Simulation summary

Formula	Space group	Method	Volume [Å³/atom]
YMoN2	No. 62	r2SCAN	12
TiTaNiAu	P4mm	r2SCAN	15